When rhombohedral TiCo3 (R-3m) is calculated with PBEsol+DMFT, the largest lasting magnetic moment of any d shell in the paramagnetic regime is 0.449 μB, the largest instantaneous d-shell moment m_inst is 1.619 μB and the mass enhancement m*/m is 1.624.
We ran PBEsol on the tetragonal La4YGa5(1 0 1) surface (P4/mmm) (t_film = 14.4 Å) and found that its electronic density of states near the Fermi level (within about 0.2 eV) is 0.723 states/eV per atom.
When the (001) surface of In5Sn2 (C2/m) (7.4 Å film) is calculated with PBEsol, the specific surface energy is 0.48 J/m2.
When the orthorhombic Ca2SnSe4(0 1 0) surface (Pbam) (t_film = 11.7 Å) is calculated with HSE06, the ionization energy is 5.64 eV.
When NbVRh2In (I4mm) is calculated with r2SCAN, the atomic volume is 15.9 Å³ per atom.
We ran WC on the rhombohedral LaCrAs2(11-20) surface (R-3m) (t_film = 8.0 Å) and found that its work function Φ is 3.49 eV.
We ran SG4 on Rb5Cl4I (I4/mmm) and found that its reciprocal of the direction-averaged inverse hole effective mass is 1.072 mₑ.
When the orthorhombic HfCoSi2(0 0 1) surface (Cmcm) (t_film = 7.8 Å) is calculated with r2SCAN, the electronic density of states near the Fermi level (within about 0.2 eV) is 0.474 states/eV per atom.
When Li substituting for Ag in La6AuAg (C2/m) (1 in 4) is calculated with HSE06, the electronic density of states near the Fermi level (within about 0.4 eV) is 1.098 states/eV per atom.
We ran PBEsol on a (111) surface slab of CoPt3 (about 11 Å thick, with zinc in place of the outermost cobalt) and found that its calculated band gap is 0.00 eV.
We ran r2SCAN on a (010) surface slab of Ag2Cu2TeO6 (film thickness ~9 Å, plane indexed on the ordered lattice, Cr replacing the outermost Cu atoms) and found that its total magnetic moment per atom is 0.27 μ_B/atom.
We ran r2SCAN+D3(BJ) on a neutral Y vacancy (6-fold site) in orthorhombic Y2SSe2 (Cmcm) (30-atom simulation cell) (remark: doubtful: the cell, or its vacuum, may be too small for this result) and found that its calculated largest eigenvalue gap in the neighborhood of the Fermi level is 0.413 eV.
We ran DD-RSH-CAM on neutral O in an interstitial position in orthorhombic Cs2Li2HfSe4 (C222) (36-atom simulation cell) and found that its calculated largest eigenvalue gap in the neighborhood of the Fermi level is 4.667 eV and its calculated HOMO-LUMO gap is 4.667 eV.
We ran r2SCAN on Ti substituting for V in A15 V3Pd (Pm-3n) (1 in 24) and found that its electronic density of states near the Fermi level (within about 0.4 eV) is 1.233 states/eV per atom.
When Rh incorporated on the Si sublattice in orthorhombic Si2CN4 (Aea2) (Rh doping level: 12.5%) is calculated with r2SCAN+D3(BJ)-ATM, the calculated largest eigenvalue gap in the neighborhood of the Fermi level is 1.654 eV and the calculated HOMO-LUMO gap is 0.457 eV.
We ran r2SCAN on a neutral Se vacancy (site 1 of 2) in LiAlSe2 (Pna21) (32-atom cell, from the pure elements) and found that its E_f is 3.68 eV.
We ran PBEsol on orthorhombic Zr2Ti3C4N (Immm) and found that its E_form is -1.09 eV/atom.
We ran PBEsol on neutral Mg on the Zn site in hexagonal Mg2Cu3Zn (P63/mmc) (supercell size: 36 atoms, reference: pure elements) and found that its E_f is 0.60 eV.
When the tetragonal CaPt2AlSi(1 0 0) surface (P4/nmm) (t_film = 16.5 Å) is calculated with r2SCAN+SOC, the electronic density of states near the Fermi level (within about 0.2 eV) is 0.475 states/eV per atom.
We ran LDA on Ca2Mg5Y (I4/mmm) and found that its electronic density of states near the Fermi level (within about 0.2 eV) is 0.694 states/eV per atom.
When triclinic TaIrRhCo (P-1) is calculated with r2SCAN, the compression modulus is 299 GPa.
We ran HISS on BaAlSnH (P3m1) and found that its calculated band gap is 1.24 eV.
We ran MGGAC on orthorhombic Ga3NPAs (Imm2) and found that its calculated smallest direct gap is 0.589 eV.
We ran r2SCAN+SOC on Au incorporated on the Pd sublattice in rhombohedral Sc4PdNi3 (R-3m) (sublattice concentration 1/4) and found that its electronic density of states near the Fermi level (within about 0.4 eV) is 0.658 states/eV per atom.
When a (001) surface slab of TiCo (about 8 Å thick, with iridium in place of the outermost cobalt) is calculated with HSE06, the calculated band gap is 0.00 eV.
When monoclinic titanium(II) oxide (TiO) (Pm) is calculated with mBEEF, the electronic density of states near the Fermi level (within about 0.4 eV) is 0.222 states/eV per atom.
We ran r2SCAN on the monoclinic Eu2CN2Cl2(1 0 0) surface (C2/m) (t_film = 9.4 Å) and found that its largest on-site spin moment is 6.837 μB.
We ran PBEsol on the (100) surface of WRu3 (I4/mmm) (9.5 Å film) and found that its electronic density of states near the Fermi level (within about 0.2 eV) is 0.990 states/eV per atom.
When the orthorhombic Al2VO5(0 0 1) surface (Cmcm) (t_film = 9.6 Å) is calculated with r2SCAN, the specific surface energy is 0.99 J/m2.
When rhombohedral Mn2Ag13Bi6O18 (R3m) (near pair) is calculated with PBEsol, the electronic density of states near the Fermi level (within about 0.4 eV) is 0.164 states/eV per atom, the spin polarization near E_F is 20.19 %, the total spin magnetic moment of the cell is 4.713 μB, the largest on-site spin moment is 1.875 μB and the energy of the pair relative to the two isolated defects is 0.714 eV.
We ran HISS+SOC on rhombohedral ordered Cd0.875Hg0.125S0.875Se0.125 (R3m) and found that its calculated largest eigenvalue gap in the neighborhood of the Fermi level is 1.300 eV and its calculated HOMO-LUMO gap is 1.300 eV.
When a neutral Si vacancy (next to 2 Ge, 2 Mo and 2 V) in monoclinic VMo3Ge5Si3 (Pm) (supercell size: 24 atoms, reference: pure elements) is calculated with SevenNet-l3i5 (machine-learned potential), the E_f is 1.83 eV.